Ti4BC2 (Cmcm, No. 63) by r2SCAN -> volume 11.6 Å³ per atom
C19H15OP (P-1) by r2SCAN+rVV10 shifted to the HSE06 gap -> onset of direct absorption at 1 per μm 3.26 eV, theoretical onset above band gap 0.06 eV, onset of direct absorption at 10 per μm 3.34 eV, direct absorption at 589 nm 0.00 per μm, efficiency of an ideal solar cell 0.5 μm thick by direct absorption 1.8 %
Ba3La3Ti4NbO18 (R3m, No. 160) by r2SCAN -> mean Bader charge (Ba) 1.57 e, mean Bader charge (La) 2.20 e, mean Bader charge (Ti) 2.31 e, mean Bader charge (Nb) 2.78 e, mean Bader charge (O) -1.30 e
NbMo8 (I4/mmm) by r2SCAN -> electrons per atom (filled shells, Nb 4d) 4.1, band centre from the Fermi level (filled shells, Nb 4d) -2.60 eV, electrons per atom (filled shells, Mo 4d) 5.1, band centre from the Fermi level (filled shells, Mo 4d) -2.82 eV
Ba3(BO3)2 (C2/m, No. 12) by r2SCAN shifted to the HSE06 gap -> refractive index at long wavelengths 1.76, electronic permittivity 3.09, refractive index at 589 nm 1.78, birefringence at long wavelengths 0.062, birefringence at 589 nm 0.066, Abbe number 52; vs observed: Ba3(BO3)2 (phase not stated): refractive index 1.768 (at 589 nm, greatest principal value)
C5H7N3O3 (P21/c) by HSE06 -> theoretical least direct gap 4.60 eV, theoretical band gap with spin-orbit coupling 4.60 eV
Ba3Ag3Al8 (Immm, No. 71) by r2SCAN -> mean interband ε2 from 800 to 2500 nm 33
Zr4CoP (P4/mcc, No. 124) by r2SCAN -> formation energy -0.62 eV per atom
ordered W0.125Mo0.875 (R-3m, No. 166) by r2SCAN -> absorption of a small sphere in water (400 to 700 nm) 8.9 μm²/μm³, absorption of a small sphere in water (700 to 1350 nm) 4.7 μm²/μm³
Mg4NiPt15 (P4/mmm, No. 123) by r2SCAN -> mean Bader basin volume (Mg) 4.9 Å³, mean Bader basin volume (Ni) 10.0 Å³, mean Bader basin volume (Pt) 18.0 Å³
Ca2MgZn2 (Cmmm, No. 65) by r2SCAN -> unscreened plasma energy of free electrons 5.06 eV, least unscreened plasma energy over polarisations 3.74 eV, lowest plasmon 10.79 eV, plasmonic quality −ε1/ε2 at 633 nm 0.99, sunlight absorbed by an opaque piece 25 %, daylight through a 10 nm film 42 %
Zr2Ni3PtSi4 (P-4m2, No. 115) by r2SCAN -> reflectance (450 nm) 50 %, reflectance (550 nm) 53 %, reflectance (633 nm) 48 %, reflectance (650 nm) 48 %
Tb2Pt9Ge3 (C2/c, No. 15) by r2SCAN -> states at the Fermi level per eV per atom of its element (Tb 5d) 0.27, states at the Fermi level per eV per atom of its element (Pt 5d) 0.28, states at the Fermi level per eV per atom of its element (Ge 4s) 0.067, states at the Fermi level per eV per atom of its element (Ge 4p) 0.28
PaCoP (P-3m1, No. 164) by r2SCAN -> states at Fermi level with spin-orbit coupling 0.63 per eV per atom
CoRu3 (Pmmn, No. 59) by r2SCAN -> largest spin moment within a sphere 1.49 μB
BaLa8Ir5 (C2/m, No. 12) by r2SCAN -> states at the Fermi level per eV per atom of its element (Ba 5d) 1.08, states at the Fermi level per eV per atom of its element (La 5d) 0.71, states at the Fermi level per eV per atom of its element (La 4f) 0.061, states at the Fermi level per eV per atom of its element (Ir 5d) 0.12